a 6-layer stack of BN in Ab Bc Ca Bc Ca Ab stacking, sites lettered from the bottom, anions in capitals | rev-vdW-DF2 with spin-orbit coupling (remark: not checked against measurements) | mean electrostatic potential at layer 2's atoms minus layer 1's (from the bottom): 163.1 mV | mean electrostatic potential at layer 3's atoms minus layer 2's (from the bottom): 137.3 mV | mean electrostatic potential at layer 4's atoms minus layer 3's (from the bottom): -130.8 mV | mean electrostatic potential at layer 5's atoms minus layer 4's (from the bottom): 134.7 mV | mean electrostatic potential at layer 6's atoms minus layer 5's (from the bottom): 107.9 mV
Hf(MeCp)2(NH3) adsorbed on Hf/N-terminated HfN(100) | optB88-vdW//rev-vdW-DF2 (remark: the same calculation in rev-vdW-DF2 missed its lab check; some starts fell apart, so it may be short-lived) | formation energy (against Hf(s), CH4(g), NH3(g) and H2(g)): 9.74 eV
normal-density amorphous SiO2 prepared by bond switching with a single Ag interstitial, average of the lowest-energy sites of the cells | r2SCAN+rVV10 on r2SCAN geometries (remark: not checked against measurements; the glass is a bond-switching model; inside a band) | transition level above valence band (+2/+1): -0.85 eV
clean Ir(111), C atom (in C2H6Al; bonded to 3 H and Al) of the adsorbed product of the step AlHMe2 → AlMe2* + H*, adsorbed at a surface density of 0.98 × 10¹⁴ per cm² | RPBE ΔSCF on r2SCAN+rVV10 geometries (remark: its lab check passed, but had no case like this; the product may have lower forms) | core-level C 1s binding energy (from the Fermi level, calibrated to one measured line): 283.36 eV
wurtzite GaN (P63mc, No. 186), magnesium-manganese pair (Mg_Ga–Mn_Ga), charge 0, spin 3/2, about Cs symmetry, nucleus: Ga with 4 N at 1.94 to 1.98 Å, 3.17 Å from the atom with the most spin, mean of 2 alike | HSE06 hybrid DFT | quadrupole coupling eQVzz/h of ⁶⁹Ga: 8.96 MHz | field-gradient asymmetry η: 0.27 | net spin on the atom (in its Voronoi cell): 0.005 electrons | net s spin on the atom (in its PAW sphere): 0.002 electrons | net p spin on the atom (in its PAW sphere): 0.002 electrons
reaction MoCp2Cl2* → MoCp2Cl* + Cl* on Mo(110) | optB88-vdW//rev-vdW-DF2 (remark: this method puts whole depositions too far uphill; an adsorbate's ring lies on the surface, and has nearly left its metal) | reaction energy (each species adsorbed separately): -3.10 eV
gaseous ZrF4(NMe3), name: tetrafluoro(trimethylamine)zirconium | binary-encounter-Bethe (BEB) theory on G0W0 levels//ωB97X-D3(BJ) (remark: not checked against measurements) | total electron-impact ionization cross section at 12 eV: 0.0753 Å² | total electron-impact ionization cross section at 15 eV: 0.625 Å² | total electron-impact ionization cross section at 20 eV: 4.13 Å² | total electron-impact ionization cross section at 30 eV: 10.1 Å² | total electron-impact ionization cross section at 50 eV: 16.2 Å² | total electron-impact ionization cross section at 70 eV: 18.3 Å²
Ta-terminated (0001) face of θ-TaN, ordered monolayer of the amine C8H19N (R-NH2 → RNH2*, R = octyl), coverage 3.84 molecules nm⁻², 2 per surface cell | r2SCAN+rVV10 on rev-vdW-DF2 geometries (remark: not checked against measurements; the uncoated surface has a lower, rebuilt form) | reaction energy per molecule (from the uncoated surface and the gas, negative if favourable): -1.84 eV
amorphous gallium zinc oxide with an atomic Ga:Zn ratio of 5:1, O atom (neighbours Ga at 1.85 Å (which has 4 O), Ga at 1.87 Å (4 O), Zn at 2.00 Å (4 O); 2.5 Å from the defect) at an O vacancy holding one H (charge +1; as H on metal; the missing O was bonded to 2 Ga and 1 Zn; nearest metals Ga at 1.7 Å, Zn at 2.0 Å, Ga at 2.5 Å, Ga at 2.8 Å and Ga at 3.2 Å) | LAK on r2SCAN geometries (remark: such values missed their lab check; a learned potential made the glass) | quadrupole coupling C_Q of ¹⁷O: 5.10 MHz | field-gradient asymmetry η: 0.46
a Si vacancy with added H near the interface of HfO2 on Si(001), 3.1 Å into the Si from interface 1, the upper (001) face of Si against HfO2 | r2SCAN meta-GGA (remark: one site in one model; includes a wider rearrangement of the stack; its rebonding leaves an atom further out short of a bond; the passivant doesn't stay bonded at the defect; the defect moves or rebonds away from this site; its depth differs with its charge; not checked against measurements) | binding energy (positive if bound) relative to a free H atom (charge +2 before and after): 2.75 eV | binding energy (positive if bound) relative to a free H atom (Fermi level at mid-gap of Si): 2.75 eV
NaCl (Fm-3m, No. 225), tensile loading in the [110] direction, uniaxial stress state | r2SCAN meta-GGA | lowest phonon frequency (over a small supercell's wavevectors without the translations, negative if imaginary, at 18.1% tensile strain): 1.76 THz | lowest phonon frequency (over a small supercell's wavevectors without the translations, negative if imaginary, at 20% tensile strain): 1.02 THz
amorphous In-Ga oxide (In:Ga = 1:2), O atom (bonded to 2 In and 2 Ga at 1.85 to 2.46 Å), defect-free, quenched sample 7 | r2SCAN with semicore states (remark: such values missed their lab check; a learned potential made the glass) | quadrupole coupling C_Q of ¹⁷O: -3.34 MHz
Pca2₁ ZrO2 with 12.5% Sc on cation sites, compensated by vacancies on 3.12% of O sites, biaxially strained (+2%) (001) film, one Zr28Sc4O62 special quasi-random supercell, monodomain state, direction 1 the long axis and direction 3 the polar axis, with P measured from fluorite | r2SCAN+rVV10 (remark: not checked against measurements; the polar phase is strongly distorted) | elastic constant C11: 242 GPa | elastic constant C22: 343 GPa | elastic constant C33: 357 GPa | elastic constant C23: 107 GPa | elastic constant C13: 77 GPa | elastic constant C12: 69 GPa
Pd_1 on Ru(0001) | transition-state theory on r2SCAN+rVV10 (remark: this method missed its lab check on barriers; the program warned about an electronic state) | rate per path of hopping in the easiest direction (25 °C): 3.2e+09 s⁻¹ | rate per path of hopping in the easiest direction (100 °C): 1.1e+10 s⁻¹ | rate per path of hopping in the easiest direction (250 °C): 4.9e+10 s⁻¹
BP (F-43m) with a substitutional silicon concentration of 2.7×10²¹ cm⁻³ (6.25% of the boron sublattice), periodically doped with neutral impurities, r2SCAN cell parameters from before doping | r2SCAN meta-GGA (remark: the same calculation in HSE06 missed its lab check) | change from spin-orbit coupling in the optical effective mass (undoped host with as many electrons in rigid bands): 0.0 %
ZrSiO4 (I41/amd), vacancy of O next to interstitial H, charge 0, spin 1/2, about Cs symmetry, nucleus: O with 1 Si at 1.63 Å and 2 Zr at 2.09 to 2.27 Å, 5.83 Å from the atom with the most spin | HSE06 hybrid DFT (remark: this charge is never the stable one) | isotropic ¹⁷O hyperfine coupling a: -9.94 MHz | axial ¹⁷O hyperfine coupling b (A∥ = a + 2b): -0.63 MHz | quadrupole coupling eQVzz/h of ¹⁷O: -2.98 MHz | field-gradient asymmetry η: 0.70 | net spin on the atom (in its Voronoi cell): 0.007 electrons | net s spin on the atom (in its PAW sphere): 0.001 electrons
Ge(100)-(2×1) with SH-Ge-Ge-H dimers, all oriented the same way along the row, reaction S-H* + Ti(NMe2)4 → S-Ti(NMe2)3* + HNMe2 (first ligand exchange), slab model with a 1.28 nm² lateral cell | RPBE//r2SCAN+rVV10 (remark: not checked against measurements) | adsorption energy before reaction (negative if bound): 0.68 eV | reaction energy (from the separated reactants to the separated products): 0.09 eV | reaction energy (from the separated reactants to the separated products, at the best site found): -0.31 eV | reaction energy (from the separated reactants to the adsorbed products, before desorption): 0.41 eV | desorption energy of the gaseous product: -0.33 eV
(Ca, Zr)-codoped w-AlN with Ca on 16.7% and Zr on 16.7% of cation sites, (0001) layer under equibiaxial strain of 0%, one Al32Ca8Zr8N48 special quasi-random cell, domain-wall-free polarity inversion through the h-BN-like layered structure | HSE06 on r2SCAN+rVV10 geometries | calculated band gap (at the transition state): 1.7 eV
m-ZrO2, tantalum-yttrium pair (Ta_Zr–Y_Zr), charge -1, spin 1/2, about C1 symmetry, nucleus: Zr with 7 O at 2.01 to 2.31 Å, 3.93 Å from the atom with the most spin | PBEsol on HSE06 geometries (remark: not checked against measurements) | quadrupole coupling eQVzz/h of ⁹¹Zr: -28.4 MHz
clean W(110), ordered monolayer of the phosphonic acid C6H7O3P (R-PO(OH)2 → RPO3H* + ½ H2, R = phenyl) | r2SCAN+rVV10 on rev-vdW-DF2 geometries (remark: not checked against measurements; a small difference, which magnifies errors; at one density or more, a ring has leant over, and binds through its carbons; at one density or more, a proton has passed between the heads, so the equation gives their average form) | reaction energy per added molecule (on going from 3.54 to 4.04 per nm², negative if favourable): -5.6 eV | reaction energy per added molecule (on going from 4.04 to 4.72 per nm², negative if favourable): -3.1 eV
dangling bond of As3≡Ga• type near the GaAs(110)/HfO2 interface, 1.0 Å into the GaAs from interface 1, the upper (110) face of GaAs against HfO2, total charge 0, reaction: Ga-H → bare Ga + H in a nearby bond | HISS + transition-state theory with a kT/h prefactor (remark: one path at one site in one model; the bonds that change differ from those named; not checked against measurements) | log10 of the zero-point-corrected forward rate per second (at 125 °C): -11.5 | log10 of the zero-point-corrected forward rate per second (at 400 °C): -1.3 | log10 of the zero-point-corrected reverse rate per second (at 125 °C): 5.4 | log10 of the zero-point-corrected reverse rate per second (at 400 °C): 8.7
GaSb (F-43m), interstitial H at the Ga core of the 90° Shockley partial, Burgers vector 1/6⟨112⟩, line along ⟨110⟩, glide plane (111), core structure: glide set, with the double-period reconstruction, one defect per 17.3 Å of line | r2SCAN meta-GGA | distance from H to its nearest atom (at the core, charge +1): 1.68 Å | Löwdin charge of H (at the core, charge +1): -0.11 e | distance of its best site from the core's centre (charge +1): 1.9 Å | excess Voronoi volume of its best site in the clean core (charge +1): -1.3 %
non-crystalline In–Ga–Zn oxide with [In]:[Ga]:[Zn] = 5:1:6, O atom (bonded to 1 Ga and 2 Zn; 2.92 Å from the defect) at an O vacancy holding one H (charge +1; as H on metal; the missing O was bonded to 3 In and 1 Ga; nearest metals Ga at 1.7 Å, In at 2.4 Å, In at 2.4 Å, In at 2.8 Å and Zn at 3.5 Å) | r2SCAN meta-GGA (remark: not checked against measurements; a learned potential made the glass; without the cell's charged background, about 0.2 eV higher per unit of positive charge; with the core hole its sign may differ) | initial-state O 1s binding-energy shift (relative to its element's mean in the defect-free film): -0.01 eV | initial-state O 1s binding-energy shift (relative to the same atom without the defect): -0.02 eV
hydroxylated (0001) surface of hexagonal La2O3 with 10.0 OH groups per square nanometer, band of the O-H stretch of weakly hydrogen-bonded OH bonded to three La (the higher in wavenumber of 2 such; 2 modes per cell) at the reacting site before the step O-H* + HfCl4 → O-HfCl3* + HCl, computational cell 1.2 nm² in area | r2SCAN+rVV10 (remark: one of several forms of this termination) | mean length of the stretching bonds: 0.962 Å | Cartesian force constant between the bond's two atoms (along the bond): 49.3 eV/Å² | hydrogen-bond length from H to O: 2.44 Å